According to r²SCAN, Au₃Ge₂Sb₂ (space group C2/m, monoclinic) has a second-order elastic constant C11 of 80.9 GPa, a second-order elastic constant C12 of 62.8 GPa, a second-order elastic constant C13 of 52.4 GPa, a second-order elastic constant C22 of 108 GPa, a second-order elastic constant C23 of 72.4 GPa and a second-order elastic constant C33 of 117 GPa.
According to r²SCAN, Hf2Pd9Cu (space group P4/mmm) has a second-order elastic constant C11 of 236 GPa, a second-order elastic constant C12 of 157 GPa, a second-order elastic constant C13 of 156 GPa, a second-order elastic constant C33 of 230 GPa, a second-order elastic constant C44 of 99.2 GPa and a second-order elastic constant C66 of 96.3 GPa.